Calculated properties

Task: estimate the DFT (r2SCAN) result for NbW$_{2}$GeSi$_{5}$ (Cm, monoclinic).
Answer: atomic volume 14 A^3/atom